{"formula": "Nb3Rh3Pd2", "sg": "Immm", "xc": "r2SCAN", "bulk modulus [GPa]": 230}
{"formula": "RbAu(SeO4)2", "sg": "C2/m", "xc": "r2SCAN", "mean Bader effective charge Q_B of Rb [e]": 0.93, "mean Bader effective charge Q_B of Au [e]": 1.34, "mean Bader effective charge Q_B of Se [e]": 2.90, "mean Bader effective charge Q_B of O [e]": -1.01}
{"formula": "LaAg4In2", "sg": "I4/mmm", "xc": "r2SCAN", "volume [Å³ per atom]": 21.4}
{"formula": "Lu2MoO6", "sg": "C2/c", "xc": "r2SCAN", "volume [Å³ per atom]": 12.2}
{"formula": "La2YBi2", "sg": "P4/mbm", "xc": "r2SCAN+rVV10", "principal EFG component V_zz at the La site [×10²¹ V/m²]": 4.39, "asymmetry parameter η of the La EFG tensor": 0.43, "abs(C_Q) for La [MHz]": 21.9, "maximum lanthanum nuclear quadrupole resonance (NQR) frequency [MHz]": 4.60, "principal EFG component V_zz at the Y site [×10²¹ V/m²]": -0.84, "asymmetry parameter η of the Y EFG tensor": 0.17}
{"formula": "Na2Tb2ZrSe6", "sg": "C2/m", "xc": "r2SCAN+rVV10", "electron DOS effective mass [m₀]": 1.4, "N_C (300 K) [per cm³]": 4.2e+19, "energy of the next conduction band above the lowest one [eV]": 0.26, "hole effective mass [m₀]": 0.64, "hole DOS effective mass [m₀]": 1.2, "N_V (300 K) [per cm³]": 3.4e+19}
{"formula": "TiNi4Pt", "sg": "F-43m", "xc": "r2SCAN", "magnetic moment per atom [μB per atom]": 0.21}
{"formula": "Zn4B6O12Se", "sg": "I-43m", "xc": "r2SCAN", "electron occupation of the 4p subshell per selenium atom": 5.2, "centroid of the occupied Se 4p PDOS (E_VBM = 0) [eV]": -1.39}
{"formula": "ordered Rb0.5K2.5Bi", "sg": "P3m1", "xc": "r2SCAN+rVV10", "electron DOS effective mass [m₀]": 0.11, "N_C (300 K) [per cm³]": 9.5e+17, "energy of the next conduction band above the lowest one [eV]": 1.93, "hole effective mass [m₀]": 5.0, "hole DOS effective mass [m₀]": 12, "N_V (300 K) [per cm³]": 1.1e+21}
{"formula": "V2Pd8Ga", "sg": "C2/m", "xc": "r2SCAN", "electron occupation of the 3d subshell per vanadium atom": 3.7, "E_F-referenced center of mass of the occupied V 3d partial DOS [eV]": -1.89, "electron occupation of the 4d subshell per palladium atom": 9.3, "E_F-referenced center of mass of the occupied Pd 4d partial DOS [eV]": -3.11, "electron occupation of the 4s subshell per gallium atom": 1.2, "E_F-referenced center of mass of the occupied Ga 4s partial DOS [eV]": -6.83}
{"formula": "BaCa2MgAg4", "sg": "R-3m", "xc": "r2SCAN", "modulus of elasticity in shear [GPa]": 7.2, "Young's modulus (Y) [GPa]": 19.9, "Poisson's ratio (μ)": 0.38, "mass density [g/cm^3]": 5.12, "bulk modulus under hydrostatic loading [GPa]": 26.3, "A_U": 2.7}
{"formula": "Cr3O4", "sg": "I41/amd", "xc": "HSE06", "calculated minimum direct band gap [eV]": 2.92}